When orthorhombic Ca1 Ni1 Si2 (Cmcm) is calculated with r²SCAN, the V/N is 17 Å3/atom.

We ran vdW-DF2 on a (101) slab of tetragonal Ba1 Co2 N2 (I4/mcm) (film thickness 10.0 Å) (remark: doubtful: it includes the strain energy of another functional's geometry) and found that its surface energy γ is 0.8 J/m^2.

When orthorhombic Pd1 Ta2 (Fmmm) is calculated with HSE06, the calculated band gap is 0.0 eV.

When Nb2Ir2GaBi (Fdd2) is calculated with DD-r2SCANH, the calculated widest DOS gap near the Fermi level EF is 0.908 eV and the calculated E_gap (HOMO-LUMO) is 0.908 eV.

When monoclinic C1 Ge4 Si5 (Cm) is calculated with PBEsol, the minimum nearest-neighbour distance is 2.017 Å.

When Zn substituting for Ag in CaAg2In5 (Immm) (1 in 6) is calculated with HSE06, the substitution energy is 0.2 eV.

When orthorhombic As3 Sb1 (Fdd2) is calculated with HSE06+D3(BJ) (remark: doubtful: it includes the strain energy of another functional's geometry), the enthalpy of mixing ΔH_mix with respect to pure Imma antimony and Imma arsenic is 11.15 meV/atom.

When a neutral selenium-site vacancy (V_Se) (next to 3 Li, 2 Mn and 1 Sc) in monoclinic Li2 Mn1 Sc1 Se4 (P2/m) (32 atoms/cell) is calculated with HSE06, the density of states N(E) averaged over approximately EF ± 0.4 eV is 0.080 states/eV per atom, the spin polarization around the Fermi energy is 98.84 %, the total spin magnetic moment of the cell is 18 μ_B and the largest local magnetic moment (spin contribution) is 4.560 μ_B.

When neutral carbon at an interstitial site (C_i) in tetragonal Al3 La2 Zn5 (P-4m2) (30 atoms/cell) is calculated with r2SCAN+SOC, the density of states N(E) averaged over approximately EF ± 0.4 eV is 0.391 states/eV per atom.

We ran r²SCAN on rhombohedral In1 O6 Sc1 Zn3 (R3m) and found that its calculated widest DOS gap near the Fermi level EF is 1.842 eV and its calculated E_gap (HOMO-LUMO) is 1.842 eV.

When lead replacing sodium (Pb_Na) in monoclinic Na2 O4 Rb2 Th1 (C2/m) (sublattice concentration 1/6) is calculated with PBEsol, the total spin magnetic moment of the cell is 1 μ_B and the largest local magnetic moment (spin contribution) is 0.022 μ_B.

We ran PBEsol on a neutral cesium-site vacancy (V_Cs) in tetragonal As1 Cs1 Mn1 (P4/nmm) (24-atom simulation cell, with respect to the elemental phases) (remark: doubtful: this method may have relaxed the cell to another structure than the given one) and found that its defect formation enthalpy ΔHf is 1.1 eV.